Simulation summary

formula & symmetry & case & method & near-Fermi-level density of states (DOS, window half-width ≈ 0.4 eV) [states/eV per atom] \\
\hline
HfZrW4 & F-43m & neutral W vacancy, 24-atom cell & optB88-vdW & 0.751 \\